Computed values

InGa$_6$P$_3$As$_4$ in No. 160, neutral vacancy on the gallium sublattice (site 3 of 6), 42-atom supercell, referenced to the pure elements / PBEsol (remark: doubtful: it relaxed to a cell whose proportions differ from the given one's by over 8%) / formation energy: 3.12 eV
CsHg2InSe4 in I222, (001) surface, 13.8 Å film / HSE06 / VBM depth below vacuum: 6.31 eV
ordered GaSe$_{0.75}$S$_{0.25}$ in No. 12, 2D sheet, 1-layer-thick film / LDA / direction-averaged hole mass m$_h$ (harmonic mean): 2.900 m0
BaZnO$_2$ in No. 33, (100) surface plane, 12.6 Å thick / r2SCAN+D3(BJ) / surface energy γ: 0.69 J m⁻²
Ca$_4$Se$_3$ in No. 166 / r2SCAN / volume: 29.1 Å^3/atom
NbFeNi$_2$ in No. 139, (100) surface plane, 3.6 Å thick / PBEsol / nearest-neighbor distance averaged over all atoms: 2.373 Å / film thickness measured between the outermost atomic centers: 1.988 Å / minimum nearest-neighbour distance: 2.366 Å
Al2Fe25 in I4/mmm, middle pair / LDA / D(E) averaged from about 0.4 eV below to about 0.4 eV above E$_F$: 1.263 states/eV per atom / spin polarisation of the electronic states near the Fermi level: -4.89 % / total spin moment m$_s$ of the cell: 56.44 Bohr magnetons / largest single-site spin moment (m$_{max}$): 2.313 Bohr magnetons
Sr4Te3Se5 in P1 / MACE-MPA-0 (machine-learned potential) (remark: doubtful) / excess enthalpy over a mechanical mixture of C2/c SrSe$_2$ and C2/c SrTe$_2$: 18.65 meV/atom
CaY4Rh5 in P4/mmm, (101) surface, 10.0 Å film / HSE06 / D(E) averaged from about 0.2 eV below to about 0.2 eV above E$_F$: 0.399 states/eV per atom
Nb15Ru in Pm-3m, neutral Nb vacancy (site 1 of 4), 32-atom cell, Nb-rich / r2SCAN+D3(BJ) / formation energy: 3.48 eV
ZrGe3 in Cmcm, (001) surface, 11.5 Å film / HISS / theoretical E$_{gap}$: 0.00 eV
SrPb$_2$Te$_3$ in No. 164, (11$\bar{2}$0) surface plane, 4.6 Å thick / r2SCAN+rVV10 (remark: doubtful: it includes the strain energy of another functional's geometry) / surface energy γ: 0.40 J m⁻²
AgGe$_2$As$_3$ in No. 9, (010) surface plane, 18.3 Å thick / LDA (remark: doubtful: it includes the strain energy of another functional's geometry) / surface energy γ: 0.67 J m⁻²
La2Au4Al3Si in P-4m2, Zn substituting for Au (site 1 of 3), 1 in 16 / r2SCAN+D3(BJ)-ATM+SOC / D(E) averaged from about 0.4 eV below to about 0.4 eV above E$_F$: 0.443 states/eV per atom
FeSi-type RuSi in P213, Nb substituting for Ru, 1 in 16 / BLYP (remark: doubtful: it includes the strain energy of another functional's geometry) / substitution energy E$_{sub}$: 0.84 eV
YbMgGe in Pnma, neutral Ge-on-Mg antisite, 24-atom cell, from the pure elements / PBEsol / formation energy: 0.43 eV
SrYLuF8 in C2 / r2SCAN / ΔH$_f$: -4.41 eV atom⁻¹
Pt$_2$Co$_5$Cu in No. 65 / r2SCAN / magnetic moment: 1.30 μ_B/atom
Ga$_4$Al$_4$Se$_7$S in No. 156, neutral vacancy on the selenium sublattice (site 7 of 7), 48-atom supercell / r2SCAN+D3(BJ)-ATM / theoretical widest DOS gap near the Fermi level E$_F$: 0.844 eV / theoretical highest occupied to lowest unoccupied eigenvalue gap: 0.844 eV
Ba$_2$MgB$_2$O$_6$ in No. 166 / HISS / theoretical widest DOS gap near the Fermi level E$_F$: 7.647 eV / theoretical highest occupied to lowest unoccupied eigenvalue gap: 7.647 eV
Y$_2$CS in No. 194 / HSE06 / theoretical E$_{gap}$: 0.67 eV
SrCu$_3$Si$_2$ in No. 194 / r2SCAN / unit-cell parameter a: 4.030 Å / c-axis length: 14.38 Å
Li4V4Os4Sn3Pb in P-43m / HSE06 / theoretical E$_{gap}$: 0.79 eV
ordered HfGa$_{0.5}$Al$_{1.5}$ in No. 166, scandium replacing hafnium, 1 out of 8 / PET-OMat-S (machine-learned potential) / substitution energy E$_{sub}$: -0.16 eV
LiMgWPd$_9$ in No. 139 / HSE06 / volume: 14.9 Å^3/atom
FeCo4Pd3B8 in P1 / HSE06 / ΔH$_f$: 0.05 eV atom⁻¹
Co$_4$Pd$_8$NiPt$_3$ in No. 160 / PET-OMat-S (machine-learned potential) / C$_{44}$: 57.75 GPa / highest zone-center phonon frequency of the computed cell: 257.4 1/cm / Poisson's ratio (Voigt–Reuss–Hill average): 0.332 / longitudinal sound velocity v$_l$ (polycrystalline): 4.580 km/s / transverse elastic wave velocity in the polycrystal: 2.297 km/s / θ$_D$^el: 317.1 K
ZrSnS3Se in Imm2, neutral Sn vacancy, 24-atom cell, from the pure elements / r2SCAN / formation energy: 3.20 eV
B2 CoFe, gold replacing cobalt, 1 out of 16 / MACE-MPA-0 (machine-learned potential) / substitution energy E$_{sub}$: 1.49 eV
LaLuSc$_2$O$_6$ in No. 44, yttrium replacing scandium, 1 out of 6 / HSE06 / theoretical widest DOS gap near the Fermi level E$_F$: 5.409 eV / theoretical highest occupied to lowest unoccupied eigenvalue gap: 5.409 eV
WAs$_2$ in No. 12, bromine replacing arsenic (6-fold site), 4.17% Br-doped / HSE06 / D(E) averaged from about 0.4 eV below to about 0.4 eV above E$_F$: 0.305 states/eV per atom
MgPd$_2$Ga in No. 123 / PBEsol (remark: doubtful) / D(E) averaged from about 0.4 eV below to about 0.4 eV above E$_F$: 0.367 states/eV per atom